Compound; Space group; Theory; Atomic volume [Å³ per atom]
Pb7GdTh7CmCl48; No. 143; r²SCAN+rVV10; 30.8